DFT results

Mg2GeSiO6 in R3, R3 order with 12% unlike pairs | PBE+D3 (remark: doubtful: it includes the strain energy of another functional's geometry) | energy difference ΔE with respect to the R3 arrangement having 25% dissimilar-atom pairs 126.3 meV atom⁻¹